DFT results

beta-Si3N4, vacancy–boron complex (V_N–B_Si), charge +1, spin 1/2, on the N site with 3 Si at a mean 1.73 Å, about Cs symmetry, nucleus: N with 3 Si at 1.70 to 1.75 Å, 1.7 Å from the atom with the most spin, mean of 2 alike
functional: DFT-HSE06
remark: this charge is never the stable one
¹⁴N principal hyperfine coupling constant (smallest in magnitude): 5.37 MHz
¹⁴N A-tensor eigenvalue of intermediate magnitude: 5.47 MHz
¹⁴N HFC tensor principal value of greatest magnitude: 11.4 MHz
core polarisation term of the ¹⁴N isotropic HFCC: -1.71 MHz